Calculations on KNa3GeNb2TeO12 [C2/m] with PBEsol yield a bulk modulus of 122 GPa. With r²SCAN+U, we obtain for Ba2MnO3 [Pnma] a bulk modulus of 78 GPa. Calculations on EuBi10HfGe12Te36 [C2] with r²SCAN+rVV10 yield a bulk modulus of 23 GPa. Calculations on SnTiF6 [Fm-3m] with r2SCAN yield a bulk modulus of 56 GPa.